DFT results

La$_2$TeF$_4$ (space group R-3m, rhombohedral); r²SCAN; square root of the c-axis mean-square displacement (MSD) of La at 298 K 0.081 angstrom; La RMS displacement ⊥ c at 298 K 0.076 angstrom; square root of the c-axis mean-square displacement (MSD) of Te at 298 K 0.078 angstrom; Te RMS displacement ⊥ c at 298 K 0.094 angstrom; square root of the c-axis mean-square displacement (MSD) of F at 298 K 0.115 angstrom; F RMS displacement ⊥ c at 298 K 0.101 angstrom
zinc cyanamide (space group I-42d, tetragonal); r²SCAN; square root of the c-axis mean-square displacement (MSD) of Zn at 298 K 0.088 angstrom; Zn RMS displacement ⊥ c at 298 K 0.109 angstrom; square root of the c-axis mean-square displacement (MSD) of C at 298 K 0.085 angstrom; C RMS displacement ⊥ c at 298 K 0.107 angstrom; square root of the c-axis mean-square displacement (MSD) of N at 298 K 0.091 angstrom; N RMS displacement ⊥ c at 298 K 0.126 angstrom
ScWN3 (space group P21/m); r²SCAN; u$_{rms}$(N) along a at 298 K 0.079 angstrom; u$_{rms}$(N) along b at 298 K 0.072 angstrom; square root of the c-axis mean-square displacement (MSD) of N at 298 K 0.080 angstrom
ScBaS$_2$F (space group P4/mmm, tetragonal); r²SCAN; square root of the c-axis mean-square displacement (MSD) of Ba at 298 K 0.091 angstrom; Ba RMS displacement ⊥ c at 298 K 0.118 angstrom; square root of the c-axis mean-square displacement (MSD) of Sc at 298 K 0.070 angstrom; Sc RMS displacement ⊥ c at 298 K 0.079 angstrom; square root of the c-axis mean-square displacement (MSD) of S at 298 K 0.116 angstrom; S RMS displacement ⊥ c at 298 K 0.085 angstrom